{"compound": "ordered Ge₀.₈Sn₀.₂S₀.₂Se₀.₈", "space_group": "R3m, no. 160", "method": "PET-MAD-S 1.6 (machine-learned potential)", "remark": "doubtful: it relaxed to a cell whose proportions differ from the given one's by over 8%", "lowest Γ-point phonon frequency excluding acoustic modes (imaginary reported as negative) [cm-1]": 36.53}
{"compound": "Rb₄BeAs₂", "space_group": "R-3m, no. 166", "method": "SevenNet-l3i5 (machine-learned potential)", "lowest Γ-point phonon frequency excluding acoustic modes (imaginary reported as negative) [cm-1]": 33.26}
{"compound": "WTiMoS6", "space_group": "P3m1", "method": "GFN1-xTB (tight binding)", "remark": "doubtful: it relaxed to a cell whose proportions differ from the given one's by over 8%", "lowest Γ-point phonon frequency excluding acoustic modes (imaginary reported as negative) [cm-1]": 19.71}
{"compound": "Mg3GaC", "space_group": "Pm-3m", "method": "SevenNet-l3i5 (machine-learned potential)", "lowest Γ-point phonon frequency excluding acoustic modes (imaginary reported as negative) [cm-1]": 123.9}
{"compound": "MgAgCu2", "space_group": "P4/mmm", "method": "PET-OMat-S (machine-learned potential)", "lowest Γ-point phonon frequency excluding acoustic modes (imaginary reported as negative) [cm-1]": 109.3}
{"compound": "CdInAlTe₄", "space_group": "I-4, no. 82", "system": "at the lattice parameters of ZnInAlTe₄", "method": "HISS+SOC", "lowest Γ-point phonon frequency excluding acoustic modes (imaginary reported as negative) [cm-1]": 53.31}
{"compound": "Li₄Al₃", "space_group": "Immm, no. 71", "method": "DFT-PBEsol", "lowest Γ-point phonon frequency excluding acoustic modes (imaginary reported as negative) [cm-1]": -33.26}
{"compound": "TiSnS₂Te₂", "space_group": "P3m1, no. 156", "method": "rVV10", "lowest Γ-point phonon frequency excluding acoustic modes (imaginary reported as negative) [cm-1]": 16.45}